First-principles data

formula & space group & case & functional & remark & result \\
\hline
lone He atom on a substrate-free monolayer of hexagonal BN with one vacant B site & - & saddle-point configuration for penetration & r2SCAN+rVV10 & - & harmonic frequency of the adsorbate's highest mode (frozen substrate) 696 cm⁻¹; 2nd highest harmonic wavenumber of the guest with the sheet frozen 583 cm⁻¹; imaginary frequency along the path in the rigid-sheet approximation 298 cm⁻¹ \\
bond-breaking step CH₃CHCH₂* → CH₂CHCH₂* + hydrogen adatom on rhodium (111) with a preadsorbed CH₃C density of 4.0 nm⁻² & - & slab cell with a surface area of 1.01 nm² & r2SCAN+rVV10//rev-vdW-DF2 & the same calculation in rev-vdW-DF2 missed its lab check on clean surfaces' barriers; any barrier to entering the layer is left out; the slab's lower magnetic state isn't used & transition-state energy relative to the gas-phase reactant -0.92 eV \\
scission of chemisorbed CH₂C(CH)CH₂ into adsorbed CH₂C(CH)CH and adsorbed H on CsCl-type RuSi(110) with Ru/Si termination & - & - & r2SCAN+rVV10//rev-vdW-DF2 & not checked against measurements & reaction energy E_rxn, non-interacting separate adsorbates 0.41 eV \\
monoclinic hafnium dioxide & - & (Hᵢ–Hᵢ) defect complex, μ_tot(q = +1) = 1 μB, μ_tot(q = 0) = 0 μB, q = +1 in a metastable atomic configuration & r2SCAN + one-dimensional multiphonon theory with HSE06 coupling & one charge is never the lowest (negative U); one vibration describes it poorly; the host also self-traps holes; from an extrapolated curve; other routes probably dominate; such values missed their lab check badly, and real capture can be far faster & direct NMP hole capture cross section, 300 K, charge state 0 1.1e-23 cm² \\
CCHCHCHCCC* dissociation into CCHCHCHC* and C2* on the Al/Co-terminated CoAl(110) surface & - & - & rev-vdW-DF2 & not checked against measurements; the program warned about an electronic state & reaction energy E_rxn, non-interacting separate adsorbates -0.69 eV \\
Ni_Rh at the Σ3 (111)[11̄0] STGB in CsCl-type RhAl & - & one solute per 0.61 nm² of GB, occupying the Rh site that is most compressed & r2SCAN meta-GGA & not checked against measurements & energy change on moving the solute from a substitutional site in bulk RhAl to the segregation site -0.20 eV \\
O vacancy in amorphous In–Ga–O with a cation ratio In:Ga of 1:2 & - & site average & DD-PBE0 & a learned potential made the glass; not checked against measurements; only 15 of 32 sites gave a value; in r2SCAN it would probably ionise first at most sites; a larger cell would probably lower r2SCAN's barrier at most sites & minimum activation energy for a single vacancy jump, charge state 0 1.72 eV \\
CH₃CHCHC(CH₃)O* → CH₃CCHC(CH₃)O* + H* on Al/Sc-terminated Al₃Sc(111) & - & - & rev-vdW-DF2 & this method missed its lab check & activation barrier relative to the adsorbed reactant 0.90 eV; transition-state energy relative to the gas-phase reactant -1.35 eV \\
gaseous ZrCl3(OtBu)⁺ & - & doublet, cation of: (tert-butoxo)trichlorozirconium & ωB97X-D3(BJ) & - & Hirshfeld partial charge on zirconium 0.75 e; Hirshfeld charge q(Cl) per atom -0.11 e; q_Hirshfeld(OtBu) 0.58 e; Hirshfeld spin population on the Zr atom 0.02; per-atom Cl Hirshfeld spin population 0.02; Hirshfeld spin population on the tert-butoxide ligand 0.96 \\
decomposition of adsorbed CH₃C to adsorbed CH₃ and adsorbed atomic carbon on Si-terminated NiSi₂(111) & - & - & harmonic transition-state theory on optB88-vdW//rev-vdW-DF2 & the same calculation in rev-vdW-DF2 missed its lab check on barriers; a stray imaginary mode, so a lower structure may lie near & log10 of the forward rate constant in s⁻¹ at 200 °C -8.9; log10 of the forward rate constant in s⁻¹ at 300 °C -4.9; log10 of the forward rate constant in s⁻¹ at 400 °C -2.1; log10 of the reverse rate coefficient in s⁻¹ per surface site at 300 °C, for unit coverages of the reacting species -2.8 \\
Si(100)-(2×1):Cl with one Cl per dimer atom & - & reaction HfCl4 → HfCl4 (which only trades Cl with the surface, and is left with no bond to it), 10 Pa gas pressure, 1.18 nm² cell & transition-state theory on ωB97M-V//r2SCAN+rVV10 & r2SCAN+rVV10 missed its lab check on sticking probabilities & Arrhenius activation energy at 250 °C, relative to the adsorbed state 0.81 eV; log10 k_fwd (k_fwd in s⁻¹, adsorbed reactant) at 250 °C 3.5; log10 of the forward turnover frequency in s⁻¹ at 250 °C, neglecting the reverse reaction -5.9 \\
AlN & P63mc & ordered alloy with Sc on 1 of 4 Al sites, wurtzite structure, neutral Al3ScN4 cell of symmetry P3m1, Sc fills whole (0001) planes, in shear on (10-10) along [-12-10], other stresses relaxed & r2SCAN meta-GGA & - & Al-N bond length (most elongated bond of this type) under a shear strain of 0% 1.928 angstrom; Al-N bond length (most elongated bond of this type) under a shear strain of 1.4% 1.933 angstrom; Al-N bond length (most elongated bond of this type) under a shear strain of 3.5% 1.939 angstrom; Al-N bond length (most elongated bond of this type) under a shear strain of 7% 1.950 angstrom; Al-N bond length (most elongated bond of this type) under a shear strain of 10.5% 1.961 angstrom; Al-N bond length (most elongated bond of this type) under a shear strain of 14% 1.971 angstrom \\
Sn on S's site in free-standing monolayer 2H-MoS2 & - & - & HSE06 hybrid DFT & such sites, shapes and spins missed their lab check & total spin magnetisation (q = +2) 0.0 μB; nearest-neighbour Sn–S distance in charge state +2 2.80 angstrom; Bader net charge on tin in charge state +2 0.88 e; total spin magnetisation (q = +1) 1 μB; nearest-neighbour Sn–Mo distance in charge state +1 3.05 angstrom; Bader net charge on tin in charge state +1 0.72 e \\
bcc W(110) / L12 Al3Sc(111) junction & - & lowest layer listed first, 12 and 3 surface cells matched, strain within 2.6%, close-packed rows parallel & PBEsol + spin-orbit coupling + Landauer transport & the same calculation in r2SCAN missed its lab check on sharp joins of pure metals; an idealized interface & area-normalized resistance 2.43 fΩ m²; mean electron reflectivity seen from the lower W 66.1 %; mean electron reflection probability, upper Al₃Sc side 55.0 %; area-normalised Landauer conductance, G/A 0.2495 ×10¹⁵ S/m² \\
gas-phase dissociative electron attachment e⁻ + Cu(acac)(SMe2) → Cu(acac)⁻ + Me2S & - & acac: acetylacetonato & r2SCAN-D4//ωB97X-D3(BJ) & not checked against measurements & 0 K thermochemical threshold energy 1.05 eV \\
h-BN (monolayer, free-standing), defect: F_N & - & - & HSE06 hybrid DFT & such sites, shapes and spins missed their lab check & total spin magnetisation (q = +2) 0.0 μB; nearest-neighbour F–B distance in charge state +2 1.67 angstrom; Bader net charge on fluorine in charge state +2 -0.86 e; total spin magnetisation (q = +1) 1 μB; nearest-neighbour F–B distance in charge state +1 1.36 angstrom; Bader net charge on fluorine in charge state +1 -0.87 e \\